Computed values

The reaction O-H* + LaCp3 → O-La(C5H5)2* + CpH (LaCp3 = tris(cyclopentadienyl)lanthanum) at a full inhibitor layer of aniline (bound by aniline + OH* → C6H6N* + H2O; 4.2 per nm²), less one molecule per cell, on amorphous HfO<sub>2</sub> film surface with an areal OH density of 6.7/nm² (surface cell area 1.19 nm²) was studied in ωB97M-V//r2SCAN+rVV10 (remark: not checked against measurements; a surface atom is drawn up, over an unknown barrier; one patch of a glass that a learned potential made), where its final-state energy with products adsorbed, relative to reactants at infinite separation equals 0.37 eV and its reaction energy to the fully separated products, referenced to the separated reactants equals 0.34 eV.